{"formula": "CdSnMgO3", "sg": "P4mm", "case": "at 6 GPa", "xc": "PBE+D3(BJ)", "volume per atom [Å3/atom]": 13.0}
{"formula": "Cd4Zn2Se3Te3", "sg": "Cm", "xc": "PBE", "volume per atom [Å3/atom]": 30.7}